Calculated properties

DD-r2SCANH run on ordered VI0.25Br1.75 (#156) (remark: not the ground state) finished: net magnetization = 1.0 μB/atom
DFT (LDA) run on MgPb2SnS4 (P2/m), +1.2% uniaxial strain along [100] finished: total energy per atom referenced to zero strain = 0.626 meV per atom, tension-positive uniaxial stress = 0.728 GPa
LDA+U run on Na8SF6 (#148) (remark: doubtful) finished: hole effective mass (harmonic mean over directions) = 7.180 mₑ
DFT-r2SCAN run on MgLaCu2 (#166) (remark: doubtful) finished: Drude plasma energy ħω_p along the c axis = 3.228 eV
PET-MAD-S 1.6 (machine-learned potential) run on Nb5Ge (#65) finished: enthalpy of formation = -0.2 eV per atom
DFT-r2SCAN run on CaGe (#63) finished: average DOS within approximately ±0.2 eV of the Fermi level = 0.371 states/eV per atom, average v_F = 4.200 10⁵ m/s
DFT-r2SCAN run on LaO (#70) finished: volume per atom = 25 Å^3/atom
DFT-PBEsol run on Sr2Co3Ge (#166) (remark: without LO-TO splitting) finished: top zone-centre optical mode = 194 cm^-1
DFT-HSE06 run on ordered Mg0.75Zn0.25Te (#25) finished: enthalpy of formation = -0.9 eV per atom
vdW-DF-cx run on PtIrSi (#129) (remark: doubtful: it includes the strain energy of another functional's geometry) finished: enthalpy of formation = -0.5 eV per atom
optB88-vdW run on Zn2Al (#12) finished: average DOS within approximately ±0.2 eV of the Fermi level = 0.305 states/eV per atom
DFT-PBEsol run on SrNiSO6 (P312) finished: min. optical phonon freq. at Γ (imag. as negative) = 129.9 cm^-1
HSE06+D3(BJ) run on ThOHI (#166) finished: theoretical direct gap E_g,dir = 4.303 eV, hole effective mass (harmonic mean over directions) = 1.066 mₑ, Voigt–Reuss–Hill shear modulus = 35.29 GPa, polycrystalline Young's modulus (Hill) = 86.93 GPa, C11 = 176.3 GPa, C12 = 38.12 GPa
DFT-r2SCAN run on Ni3AuIn4 (#229) finished: density ρ = 10.54 g/cm3, mean nearest-neighbour distance = 2.772 Å, a-axis length = 6.402 Å, average distance from the Au site to its 8 nearest neighbors = 2.772 Å
DFT (LDA) run on Hf2ZrCN2 (#139) finished: average DOS within approximately ±0.2 eV of the Fermi level = 0.241 states/eV per atom
EAM (force field) run on Pd2Ag3 (#12) finished: bulk elastic modulus = 132 GPa